According to HSE06 ΔSCF on r2SCAN geometries, an O atom (neighbours Ga at 1.84 Å (which has 4 O), Ga at 1.93 Å (6 O), Ga at 1.93 Å (5 O); 3.26 Å from the defect) at an O vacancy (charge 0; the missing O was bonded to 1 In and 3 Ga; nearest metals Ga at 1.3 Å, In at 2.2 Å, Ga at 2.4 Å, Ga at 3.0 Å and In at 3.5 Å) in a-In-Ga-O (cation ratio In:Ga = 1:5) (remark: not checked against measurements; a learned potential made the glass) has an O 1s core-level shift (CLS) from the mean O binding energy in the pristine film of 0.16 eV.